Calculated properties

Crystal & Space group & Theory & Result \\
\hline
Sc$_{2}$VTe$_{4}$ & Cm & r2SCAN+rVV10 & largest spin moment within a sphere 2.46 μB \\
CrRu$_{2}$Ir$_{5}$ & Fmm2 & DFT (r2SCAN) & largest spin moment within a sphere 2.43 μB \\
SrIrSiO$_{6}$ & P312 & DFT (r2SCAN) & largest spin moment within a sphere 1.08 μB \\
Mn$_{4}$GaGe$_{3}$ & R3 & DFT (r2SCAN) & largest spin moment within a sphere 3.31 μB \\
Fe3Rh4Pt & Pmma & DFT (r2SCAN) & largest spin moment within a sphere 3.43 μB; best other order less best altermagnet -48 meV per magnetic atom \\
Ti$_{8}$CrGa$_{2}$ & Immm & DFT (r2SCAN) & largest spin moment within a sphere 1.45 μB \\
La$_{2}$Co$_{3}$CuGe$_{4}$ & P-4m2 & DFT (r2SCAN) & largest spin moment within a sphere 1.64 μB \\
NiRh6Ir & P4/mmm & DFT (r2SCAN) & largest spin moment within a sphere 0.90 μB \\
α-CrO(OH) & R3m & r2SCAN+U+rVV10 & largest spin moment within a sphere 2.42 μB \\
Rb3Mn2F7 & I4/mmm & r2SCAN+U & largest spin moment within a sphere 4.24 μB \\
Sr$_{3}$Cu$_{2}$O$_{6}$ & I4/mmm & DFT (r2SCAN) & largest spin moment within a sphere 0.68 μB \\
Cr$_{3}$B$_{4}$ & Immm & DFT (r2SCAN) & largest spin moment within a sphere 1.48 μB \\
Ni$_{2}$Pd$_{6}$Ag & P-6m2 & DFT (r2SCAN) & largest spin moment within a sphere 1.18 μB; best other order less best altermagnet -0.6 meV per magnetic atom \\
CaAuF$_{4}$ & I4/mcm & DFT (r2SCAN) & largest spin moment within a sphere 0.59 μB; best other order less best altermagnet -6.9 meV per magnetic atom \\
Co$_{2}$RhIr & P4mm & DFT (r2SCAN) & largest spin moment within a sphere 2.11 μB \\
double perovskite La$_{2}$MnTiO$_{6}$ & - & r2SCAN+U & largest spin moment within a sphere 4.18 μB; best other order less best altermagnet -1.6 meV per magnetic atom \\
Co$_{5}$In$_{6}$ & Immm & DFT (r2SCAN) & largest spin moment within a sphere 1.34 μB \\
MgVRh2 & Fm-3m & DFT (r2SCAN) & largest spin moment within a sphere 1.16 μB \\
RbCeCdTe$_{3}$ & Cmcm & r2SCAN+rVV10 & largest spin moment within a sphere 1.05 μB; best other order less best altermagnet -0.9 meV per magnetic atom \\
MgGaTiO$_{4}$ & P4$_{1}$22 & r2SCAN+U & largest spin moment within a sphere 0.67 μB; mean spin splitting in the top 1 eV of filled states 0.059 eV; mean spin splitting in the bottom 1 eV of empty states 0.017 eV; best other order less best altermagnet 0.2 meV per magnetic atom \\
Nb$_{2}$Fe$_{3}$Ru & R-3m & DFT (r2SCAN) & largest spin moment within a sphere 2.66 μB \\
Ta$_{4}$Fe$_{5}$Zn & P4/mmm & DFT (r2SCAN) & largest spin moment within a sphere 1.79 μB \\
NiMnTeS & R3m & r2SCAN+rVV10 & largest spin moment within a sphere 3.94 μB \\
HfCo$_{3}$Al$_{2}$ & P-3m1 & DFT (r2SCAN) & largest spin moment within a sphere 1.07 μB \\